1. amorphous La$_{2}$O$_{3}$ network, reaction La-O + HF → La-F + H-O of one molecule with one La-O bond, at one 2.39 Å bond picked as typical, with the attacked La bonded to 6 O, and the leaving O to 4 La at angles of 91°, 99° and 159° to the bond, before the molecule comes: r2SCAN+rVV10 (remark: a learned potential made the glass) Bader charge of the attacked La 2.07 e, Bader charge of the leaving O -1.39 e
2. bare diamond(100), with symmetric dimers (2×1), surface C atom (bonded to 4 C; 1.5 Å below the surface's top heavy atom; one of 8 alike): HSE06 ΔSCF on r2SCAN+rVV10 geometries core-level C 1s binding energy (from the vacuum level, calibrated to one measured line) 291.31 eV